{"compound": "B1 cesium fluoride", "method": "DFT-PBEsol", "degree of compensation of positive thermal expansion by NTE modes at T = 300 K, calculated with PBEsol [%]": 3}